First-principles data

MgAl4Te7 (C2) / HSEsol / high-frequency dielectric constant: 6.81 / lowest Γ-point optical vibrational wavenumber: 47 1/cm / frequency of the highest optical mode at the Γ point (LO–TO splitting included): 362 1/cm
LiBiI₄ (No. 10) / DFT-r2SCAN / high-frequency dielectric constant: 5.29
Mg₂Ga₂(CN₂)₅ (No. 2) / r²SCANh / high-frequency dielectric constant: 3.15 / lowest Γ-point optical vibrational wavenumber: -32 1/cm / frequency of the highest optical mode at the Γ point (LO–TO splitting included): 2301 1/cm
Zn₈Si₁₈O₄₁(BO₃)₂ (No. 5) / DFT-r2SCAN / high-frequency dielectric constant: 2.40 / frequency of the highest optical mode at the Γ point (LO–TO splitting included): 1436 1/cm
WMoO6 (P-1) / r²SCAN+U / high-frequency dielectric constant: 5.38 / lowest Γ-point optical vibrational wavenumber: 41 1/cm / frequency of the highest optical mode at the Γ point (LO–TO splitting included): 1051 1/cm
Cu₂B₂SeS₃ (No. 5) / DFT-r2SCAN / high-frequency dielectric constant: 8.08 / lowest Γ-point optical vibrational wavenumber: 90 1/cm / frequency of the highest optical mode at the Γ point (LO–TO splitting included): 669 1/cm / mean infrared-active phonon frequency: 388 1/cm
lutetium pyrogermanate (No. 12) / r²SCANh / high-frequency dielectric constant: 3.21 / lowest Γ-point optical vibrational wavenumber: 60 1/cm / frequency of the highest optical mode at the Γ point (LO–TO splitting included): 1046 1/cm
Na2CuTiO4 (P-1) / HSE06, on the structure from r²SCAN / high-frequency dielectric constant: 3.93
GeNb₂O₆ (No. 9) / r²SCANh / high-frequency dielectric constant: 5.48 / lowest Γ-point optical vibrational wavenumber: 88 1/cm / frequency of the highest optical mode at the Γ point (LO–TO splitting included): 945 1/cm
LiNbO₂F₂ (No. 4) / r²SCANh / high-frequency dielectric constant: 3.49 / lowest Γ-point optical vibrational wavenumber: 93 1/cm / frequency of the highest optical mode at the Γ point (LO–TO splitting included): 929 1/cm
lanthanum(III) tungstate (No. 21) / r²SCAN0 / high-frequency dielectric constant: 2.61 / lowest Γ-point optical vibrational wavenumber: -28 1/cm / frequency of the highest optical mode at the Γ point (LO–TO splitting included): 1029 1/cm
Sc2(CN2)3 (R-3c) / DFT-r2SCAN / high-frequency dielectric constant: 4.32 / lowest Γ-point optical vibrational wavenumber: 76 1/cm / frequency of the highest optical mode at the Γ point (LO–TO splitting included): 2275 1/cm
ZnTaNbO₆ (No. 102) / DFT-HSE06 / high-frequency dielectric constant: 4.95 / lowest Γ-point optical vibrational wavenumber: -54 1/cm / frequency of the highest optical mode at the Γ point (LO–TO splitting included): 895 1/cm
Ba₃Zn₇O₁₀ (No. 47) / DFT-r2SCAN / high-frequency dielectric constant: 4.57 / lowest Γ-point optical vibrational wavenumber: 31 1/cm / frequency of the highest optical mode at the Γ point (LO–TO splitting included): 591 1/cm / mean infrared-active phonon frequency: 128 1/cm
CaMg2WN4 (Pmn21) / DFT-r2SCAN / high-frequency dielectric constant: 4.64 / lowest Γ-point optical vibrational wavenumber: 113 1/cm / frequency of the highest optical mode at the Γ point (LO–TO splitting included): 931 1/cm
NaAu₃Ga₄S₈ (No. 3) / r²SCANh / high-frequency dielectric constant: 5.75 / lowest Γ-point optical vibrational wavenumber: 24 1/cm / frequency of the highest optical mode at the Γ point (LO–TO splitting included): 403 1/cm
AsTeBr (No. 160) / HSE06+D3 / high-frequency dielectric constant: 11.79 / lowest Γ-point optical vibrational wavenumber: 84 1/cm / frequency of the highest optical mode at the Γ point (LO–TO splitting included): 256 1/cm
MnSi4P5 (P1) / DFT-r2SCAN / high-frequency dielectric constant: 18.52 / lowest optical phonon frequency: 115 1/cm / frequency of the highest optical mode at the Γ point (LO–TO splitting included): 531 1/cm / refractive index for light polarised along the slowest principal axis: 4.54 / average Born effective charge of Mn: -7.58 e
AlC₆As (No. 186) / DFT-r2SCAN / high-frequency dielectric constant: 3.87 / lowest Γ-point optical vibrational wavenumber: 80 1/cm / frequency of the highest optical mode at the Γ point (LO–TO splitting included): 2088 1/cm / mean infrared-active phonon frequency: 192 1/cm
tri-α-PbO2-type zinc tantalate / r²SCANh / high-frequency dielectric constant: 4.76 / lowest Γ-point optical vibrational wavenumber: 34 1/cm / frequency of the highest optical mode at the Γ point (LO–TO splitting included): 905 1/cm
TiV₂O₇ (No. 1) / r²SCAN+U / high-frequency dielectric constant: 5.92 / lowest optical phonon frequency: 79 1/cm / frequency of the highest optical mode at the Γ point (LO–TO splitting included): 1073 1/cm / refractive index for light polarised along the slowest principal axis: 2.52 / maximum principal value of the titanium Born effective charge tensor: 9.37 e
KRuO3 (P63/mmc) / HSE06, on the structure from r²SCAN / high-frequency dielectric constant: 9.08
Rb₃LuGe₂O₇ (No. 194) / r²SCANh / high-frequency dielectric constant: 2.83 / lowest Γ-point optical vibrational wavenumber: -53 1/cm / frequency of the highest optical mode at the Γ point (LO–TO splitting included): 933 1/cm
Ge₂Si (No. 96) / r²SCANh / high-frequency dielectric constant: 20.00 / lowest Γ-point optical vibrational wavenumber: 78 1/cm / frequency of the highest optical mode at the Γ point (LO–TO splitting included): 413 1/cm
CsCdP₇ (No. 146) / r²SCANh / high-frequency dielectric constant: 4.73 / lowest Γ-point optical vibrational wavenumber: -25 1/cm / frequency of the highest optical mode at the Γ point (LO–TO splitting included): 474 1/cm
Ti₂Ta₃V₃O₁₆ (No. 2) / HSE06, on the structure from r²SCAN / high-frequency dielectric constant: 5.42
ordered Ge₀.₅Si₀.₅As (No. 8) / DFT-r2SCAN / high-frequency dielectric constant: 4.89
Pb4MgSeS4 (P3m1) / DFT-r2SCAN / high-frequency dielectric constant: 9.63
KNbO₂ (No. 194) / r²SCANh / high-frequency dielectric constant: 7.71 / lowest Γ-point optical vibrational wavenumber: 72 1/cm / frequency of the highest optical mode at the Γ point (LO–TO splitting included): 694 1/cm
CrWO₅ (No. 85) / HSE06, on the structure from r²SCAN+U / high-frequency dielectric constant: 5.78
fluorite-type radium fluoride / PBE0 / high-frequency dielectric constant: 2.23 / lowest Γ-point optical vibrational wavenumber: 160 1/cm / frequency of the highest optical mode at the Γ point (LO–TO splitting included): 310 1/cm
Li6Mg3CrGe2O12 (P1) / HSE06, on the structure from r²SCAN+U / high-frequency dielectric constant: 2.85